Q: What does GFN1-xTB (tight binding) give for Pb4SSe2Te (space group No. 10) (-0.8% biaxial strain in the (001) plane)?
A: The minimum optical phonon frequency ω_min at the Γ point (imaginary modes negative) is -82.17 cm⁻¹.